Calculated properties

an adlayer of SiF on Si-terminated ZrSi2(021) (axes c < a < b), 0.92 nm² cell; rev-vdW-DF2 (remark: the surface itself rearranges); WF at 12.0 per nm² 6.49 eV; average net Bader charge on each adsorbate at 12.0 nm^-2 -0.12 e
net reaction Pt(PF3)4(g) + SiH4(g) = PtSi(s) + 4PF3(g) + 2H2(g); r2SCAN+rVV10//rev-vdW-DF2 (remark: this method missed its lab check, putting depositions too far uphill); electronic reaction energy ΔEr 0.96 eV; reaction free energy at 200 °C with each gas at 1 bar -2.10 eV; reaction free energy at 300 °C with each gas at 1 bar -2.68 eV; reaction free energy at 400 °C with each gas at 1 bar -3.24 eV
a free-standing (011) film of 8 cation layers cut from monoclinic (P21/c) ZrO2, with 4 H2O taken up on each face per 38 Å² cell; r2SCAN+rVV10 (remark: the same calculation in HSE06 missed its lab check; some molecules are loosely bound and turn easily; sensitive to the arrangement of H; the k-mesh can miss a band edge); ionization energy (IE) from the bulk VBM to the mean vacuum level of the two faces 5.34 eV
Ti–N bond scission by HF(aq) in the Ti(OH)3-NH2 cluster model of an oxidized Ti nitride surface, 3 added explicit waters, c(etchant) = 1 mol/L, via initial addition of the new group to the metal; ωB97M-V/SMD//B3LYP-D4 (remark: this method missed its lab check; the metal has fewer neighbors than in many solids, so may react far more easily than its film; the metal may hold too few waters; ωB97M-V's barriers on metals are below measured ones); activation free energy at 25 °C (largest rise from the reactants or any earlier minimum) 33.1 kJ/mol; common logarithm of the transition-state theory (TST) rate per bond per second in 1 molar etchant at 25 °C 7.0
solid In(CH2SiMe3)3 (CH2SiMe3 has SMILES C[Si](C)(C)[CH2-]), 2 formula units per primitive cell of the P-1 molecular crystal; PBE0-D4//rev-vdW-DF2 (remark: the same calculation in rev-vdW-DF2 missed its lab check on differences between like compounds); ΔE_sub (static, no vibrations) 109.4 kJ/mol; molar enthalpy of sublimation at T = 298 K 104.1 kJ/mol; D4 vdW part of the vibrationless sublimation energy 133.0 kJ/mol
hydroxylated bixbyite Y2O3(111), with 3.1 bridging OH per nm², after adsorbing 3.1 HF per nm², 1.94 nm² cell; r2SCAN+rVV10 (remark: a rebuilt layer, which a real surface needn't reach; from a provisional projection); ICOHP_avg,before of retained O–Y back bonds for surface O that ends up bonded to 1 added H -4.35 eV; mean ICOHP of the intact O–Y back bonds after modification, for surface O bonded to 1 added H -2.56 eV
cleavage of iodine from surface-bound SiI4, with SiI3 and I both staying adsorbed, on tetragonal MoSi2(112) terminated by silicon; RPBE//rev-vdW-DF2 (remark: not checked against measurements; an adsorbate has partly split); energy of reaction with all species adsorbed separately -0.58 eV
Cu (111), bare, reaction Hf(NMe2)4 → C8H23HfN4* + H* (by C-H scission; Hf(NMe2)4 = tetrakis(dimethylamido)hafnium) at a full inhibitor layer of 2,2,6,6-tetramethyl-3,5-heptanedione (enol) (bound by Hthd → C11H19O2* + ½ H2; 1.3 per nm²), 10 Pa gas pressure, 1.48 nm² cell; transition-state theory on r2SCAN+rVV10 (remark: not checked against measurements; assumes that the H is carried off; the inhibitors move aside, over an unknown barrier; with estimated vibrations); log10(net TOF / s⁻¹) at 150 °C, without competing reactions -6.9; log10(net TOF / s⁻¹) at 250 °C, without competing reactions -6.6; log10(net TOF / s⁻¹) at 350 °C, without competing reactions -6.4
amorphous InGaZnO4, O atom (bonded to 2 In and 1 Ga; 3.53 Å from the defect) at an O vacancy (charge 0; the missing O was bonded to 2 In and 1 Zn; nearest metals In at 1.7 Å, In at 2.0 Å, Zn at 2.6 Å, Ga at 3.4 Å and Ga at 3.7 Å); LAK on r2SCAN geometries (remark: such values missed their lab check; a learned potential made the glass); ¹⁷O quadrupole coupling C_Q (eQV_zz/h) 5.11 MHz
interstitial Ru in a-SiN:H with 20 at.% H, charge q = +2, EF − E_VBM = Eg/2, mean of the per-cell minimum-energy sites; HSE06 on r2SCAN geometries (remark: not checked against measurements; the glass is a bond-switching model; the glass settled further in some cells); solution energy with a gas-phase Ru atom as reference -1.93 eV
N replacing O in the W(110) / a-SiO2 / W(110) stack with 1.8 O atoms per nm² in excess, 1.3 Å from the outermost atomic plane of the electrode at interface 1, coordinated by 1 Si and 2 W, 8.8×10¹³ cm⁻²; LAK (remark: one site in one model; not checked against measurements); formation energy at the metal gate Fermi level, chemical potentials from N2 and O2 molecules 2.15 eV
interstitial C at the asymmetric 48.9° grain boundary (1 -4 0)/(-10 -2 7) (Σ51) in bcc Mo, site ranked 37 of 123 from the most stable by a learned potential, 0.81 solute atoms per nm²; RPBE (remark: not checked against measurements; the solute changed the boundary's structure); E_seg relative to the most stable site in bulk Mo (negative if bound) -1.26 eV
SiH2SiH2 on Si-terminated HfSi(210) (b < c < a setting); rev-vdW-DF2; Bader net charge Q_ads -0.74 e; ΔWF on adsorption, 1.07 nm² per adsorbate -0.17 eV; top harmonic vibrational frequency of the adsorbed species 2126 cm⁻¹
the fcc Rh(111) / 1 atomic plane of hcp Ti(0001) / fcc Rh(111) junction, listed from the bottom up, matched at 16:13:16 surface cells, strained by up to 1%, each crystal's close-packed rows turned from the last one's by 14° then 14°, the two leads twinned; PBEsol (remark: the same calculation in r2SCAN missed its lab check; an idealized interface); work of adhesion Wad at the Ti/upper Rh interface 5.91 J/m²
a 4-atom Ru cluster on bare GaN(10-10), unreacted with the surface; PBEsol (remark: the same calculation in r2SCAN+rVV10 missed its lab check; a larger cell may hold a lower, longer shape); energy of the heaped or upright form less the flat-lying form 0.99 eV
an adlayer of atomic C on Si-terminated C54-TiSi2(111), 1.36 nm² cell; rev-vdW-DF2 (remark: not checked against measurements; the surface itself rearranges; lies above a mixture of thinner and denser layers in rev-vdW-DF2); E_f per adsorbate at 8.8 nm⁻² (average, referenced to CH4(g) and H2(g)) 1.94 eV; E_f per adsorbate at 9.5 nm⁻² (average, referenced to CH4(g) and H2(g)) 1.95 eV